TiMo₆ (#69) by DFT-r2SCAN → average DOS within approximately ±0.2 eV of the Fermi level 0.670 states/eV per atom
Nb₂W₈Mo (#12) by DFT-r2SCAN → atomic volume 16 Å^3/atom
HfV₂P (#63) by PET-OMat-S (machine-learned potential) → bulk modulus B 168 GPa
Th₅Pb₄ (#193), arsenic dopant on a lead site (9-fold site), 1 in 16 by DFT-r2SCAN → energy of substitution -1.1 eV